RhMn₃Ti₂Zr₂ (P4mm, no. 99), 2/2 superlattice | WC | mean density of states in a window of roughly ±0.4 eV centred on EF 1.052 states/eV per atom | spin polarization ratio near the Fermi energy -33.77 %
RhCoBaP₂ (I4̄m2, no. 119) | OFR2 | mean density of states in a window of roughly ±0.4 eV centred on EF 0.743 states/eV per atom
InPtCoMg (P4/mmm, no. 123), 1/1 superlattice | GGA-PBEsol | mean density of states in a window of roughly ±0.4 eV centred on EF 0.720 states/eV per atom
CoIrMo₂ (I4/mmm, no. 139) | r²SCAN | mean density of states in a window of roughly ±0.4 eV centred on EF 0.601 states/eV per atom
IrNiGe₂ (Pmc2₁, no. 26), 1/1 superlattice | vdW-DF | mean density of states in a window of roughly ±0.4 eV centred on EF 0.334 states/eV per atom
PdPtAuZn (P4/mmm), 2 + 2 superlattice | v2-sregTM | mean density of states in a window of roughly ±0.4 eV centred on EF 0.615 states/eV per atom
B2 GaRh (Pm3̄m, no. 221) | GGA-PBEsol | mean density of states in a window of roughly ±0.4 eV centred on EF 0.448 states/eV per atom
Pd3Ag2Sb (Cmmm) | GGA-PBEsol (remark: doubtful: it relaxed to a cell whose proportions differ from the given one's by over 8%) | mean density of states in a window of roughly ±0.4 eV centred on EF 0.393 states/eV per atom
RhW (Pmma, no. 51) | WC | mean density of states in a window of roughly ±0.4 eV centred on EF 0.748 states/eV per atom
Ag₂Ba (P6/mmm, no. 191) | r²SCAN | mean density of states in a window of roughly ±0.4 eV centred on EF 0.423 states/eV per atom
HfTi₃ (P6₃/mmc, no. 194) | GGA-PBEsol | mean density of states in a window of roughly ±0.4 eV centred on EF 1.244 states/eV per atom
YLu (P-3m1), 4 + 4 superlattice | optB88-vdW | mean density of states in a window of roughly ±0.4 eV centred on EF 1.634 states/eV per atom
Fe3Pd2Pt2Ni (P4/nmm), 2 + 2 superlattice | GGA-PBEsol | mean density of states in a window of roughly ±0.4 eV centred on EF 0.880 states/eV per atom | spin polarization ratio near the Fermi energy -47.21 % | maximum local spin moment 3.072 μ_B | MAE (positive for easy axis) 0.517 meV/atom | MAE per unit volume (positive for easy-axis anisotropy) 6.289 MJ/m³ | orbital contribution to the magnetic moment of the most magnetic element 0.073 μ_B
FeV₂ (I4/mmm, no. 139) | r²SCAN (remark: doubtful) | mean density of states in a window of roughly ±0.4 eV centred on EF 0.684 states/eV per atom | spin polarization ratio near the Fermi energy 20.69 % | maximum local spin moment 2.045 μ_B | orbital contribution to the magnetic moment of the most magnetic element 0.031 μ_B
CdBa₂ (I4/mmm, no. 139) | GGA-PBEsol | mean density of states in a window of roughly ±0.4 eV centred on EF 1.013 states/eV per atom
Au (Im-3m) | LDA | mean density of states in a window of roughly ±0.4 eV centred on EF 0.272 states/eV per atom
AgRu₄MoTi₂ (P4/mmm, no. 123) | rSCAN | mean density of states in a window of roughly ±0.4 eV centred on EF 0.622 states/eV per atom
AuCdTi₂ (Pmm2, no. 25), 3/3 superlattice | BLYP | mean density of states in a window of roughly ±0.4 eV centred on EF 0.842 states/eV per atom
InSnCu2 (P-3m1), 4 + 4 superlattice | optPBE-vdW | mean density of states in a window of roughly ±0.4 eV centred on EF 0.365 states/eV per atom
AuCd-type PtNb | TM | mean density of states in a window of roughly ±0.4 eV centred on EF 0.811 states/eV per atom
CdNiPtZr (F4̄3m, no. 216) | LDA | mean density of states in a window of roughly ±0.4 eV centred on EF 0.671 states/eV per atom
Ti2Cu3 (P4/nmm) | vdW-DF2 | mean density of states in a window of roughly ±0.4 eV centred on EF 0.577 states/eV per atom | spin polarization ratio near the Fermi energy 1.21 % | maximum local spin moment 0.271 μ_B
NbSeS (P3m1, no. 156), 1/1 superlattice | r²SCAN | mean density of states in a window of roughly ±0.4 eV centred on EF 0.532 states/eV per atom
Ga₂Sc (P6/mmm, no. 191) | GGA-PBEsol | mean density of states in a window of roughly ±0.4 eV centred on EF 0.391 states/eV per atom
MoIr3 (P63/mmc) | GGA-PBEsol | mean density of states in a window of roughly ±0.4 eV centred on EF 0.627 states/eV per atom
Al₄Ru₆WTi (Pmma, no. 51), 2/2 superlattice | r²SCAN | mean density of states in a window of roughly ±0.4 eV centred on EF 0.440 states/eV per atom
Ag₂TiHf (P2₁/m, no. 11), 2/2 superlattice | LDA (remark: doubtful: the average over energy may be far from the value at the Fermi level itself, and can even change the other way) | mean density of states in a window of roughly ±0.4 eV centred on EF 0.550 states/eV per atom
Cu₄ScGd (Pmma, no. 51), 1/1 superlattice | r²SCAN | mean density of states in a window of roughly ±0.4 eV centred on EF 0.644 states/eV per atom | spin polarization ratio near the Fermi energy 3.86 % | maximum local spin moment 7.163 μ_B
Co₂Ru₃Os₃Sc₄ (R3̄m, no. 166), 1/1 superlattice | optB88-vdW | mean density of states in a window of roughly ±0.4 eV centred on EF 1.021 states/eV per atom | spin polarization ratio near the Fermi energy -15.12 % | maximum local spin moment 0.561 μ_B
CoPt₃Fe₂ (P4/mmm, no. 123) | AM05 | mean density of states in a window of roughly ±0.4 eV centred on EF 0.981 states/eV per atom | spin polarization ratio near the Fermi energy -52.39 % | maximum local spin moment 2.918 μ_B
ZnSc₂S (Cmcm, no. 63) | vdW-DF3-opt1 | mean density of states in a window of roughly ±0.4 eV centred on EF 0.647 states/eV per atom
AuPd₄ (Immm, no. 71) | GGA-PBEsol | mean density of states in a window of roughly ±0.4 eV centred on EF 1.537 states/eV per atom